cubic In1 Li2 Ni1 (F4̄3m) | PBEsol | average DOS within approximately ±0.2 eV of the Fermi level 0.460 states/eV per atom | Fermi-surface average of v_F 6.853 10⁵ m/s
rhombohedral Al1 N6 Sc5 (R3), lattice fixed to that of Ga₅AlN₆ | PBEsol (remark: doubtful) | directional harmonic mean hole mass ⟨1/m_h*⟩⁻¹ 2.277 m_0
monoclinic N7 Ti4 Zr3 (C2/m), +1.6% uniaxial strain parallel to [001] | r2SCAN+SOC | calculated energy band gap 0.00 eV
trigonal Mo1 S3 Se1 W1 (P3m1), (0001) in-plane biaxial strain of -3% | PBE+D3(BJ) | ΔE vs. the undeformed cell 30.15 meV atom⁻¹ | mean biaxial stress (tension positive) -9.289 GPa
monoclinic Ga1 N4 Sc2 Y1 (C2/m) | PBE | calculated energy band gap 0.57 eV
Sb (Pm-3m) | PET-MAD-S 1.6 (machine-learned potential) | compression modulus 53 GPa [lab value: Sb (R-3m): bulk modulus = 38.3 GPa (298 K)]
orthorhombic YCrO₃ | HSE06 (remark: not the ground state) | maximum spin magnetic moment on a single atom 2.854 μ_B [lab value: ordered moment = 3 μB (orthorhombic perovskite, for Cr, neutron diffraction)]
orthorhombic Hf1 N1 Ti1 (Pmn2₁), +1.2% uniaxial strain parallel to [010] | PBE | maximum first-shell Hf–neighbour separation r_max 2.238 Å | average transverse strain -0.485 %